r2SCAN+rVV10 shifted to the HSE06 gap run on HfK₂I₂Br₄ (#139) finished: no(589 nm) = 2.01, index of refraction along c at a wavelength of 589 nm = 2.06
r2SCAN+U shifted to the HSE06 gap run on CrAgF₄ (#65) finished: index of refraction for a-polarized light (589 nm) = 1.72, refractive index for 589 nm light polarised parallel to the b-axis = 1.59, index of refraction along c at a wavelength of 589 nm = 1.65
r2SCAN shifted to the HSE06 gap run on CmB₃O₆ (#15) finished: principal index of refraction at λ = 589 nm with vibration direction 13° from c = 1.70, real part of the refractive index at 589 nm with the electric field 49° off the a axis = 1.76, refractive index for 589 nm light polarised parallel to the b-axis = 1.77
r2SCAN+U shifted to the HSE06 gap run on V₃O₄F₂ (#1) finished: real part of the refractive index at 589 nm with the electric field 47° off the a axis = 2.29, real part of the refractive index at 589 nm with the electric field 44° off the a axis = 1.97, RI at 589 nm (vibration direction 34° from b) = 2.66
r2SCAN shifted to the HSE06 gap run on Ca₂AgCs₃F₉ (#12) finished: RI at 589 nm (vibration direction 11° from b) = 1.55, principal index of refraction at λ = 589 nm with vibration direction 36° from c = 1.55, real part of the refractive index at 589 nm with the electric field 36° off the a axis = 1.59
r2SCAN shifted to the HSE06 gap run on RuCs₂Te₃O₁₂ (#166) finished: no(589 nm) = 2.18, index of refraction along c at a wavelength of 589 nm = 2.61
r2SCAN+rVV10 shifted to the HSE06 gap run on C3H5CdNO2S (P212121) finished: index of refraction for a-polarized light (589 nm) = 1.94, refractive index for 589 nm light polarised parallel to the b-axis = 1.94, index of refraction along c at a wavelength of 589 nm = 1.86
r2SCAN shifted to the HSE06 gap with spin–orbit coupling run on Tl₂H₂Te (#166) finished: no(589 nm) = 3.87, index of refraction along c at a wavelength of 589 nm = 3.52
r2SCAN shifted to the HSE06 gap with spin–orbit coupling run on NbHPo₂ (#160) finished: no(589 nm) = 5.97, index of refraction along c at a wavelength of 589 nm = 4.12
r2SCAN shifted to the HSE06 gap with spin–orbit coupling run on NpK₂CsO₅ (#71) finished: index of refraction for a-polarized light (589 nm) = 1.92, refractive index for 589 nm light polarised parallel to the b-axis = 1.90, index of refraction along c at a wavelength of 589 nm = 1.91
r2SCAN+U shifted to the HSE06 gap run on PaNiBiO₆ (#149) finished: no(589 nm) = 2.30, index of refraction along c at a wavelength of 589 nm = 2.26
r2SCAN shifted to the HSE06 gap run on gadolinium cuprate (#64) finished: index of refraction for a-polarized light (589 nm) = 2.00, refractive index for 589 nm light polarised parallel to the b-axis = 2.59, index of refraction along c at a wavelength of 589 nm = 2.59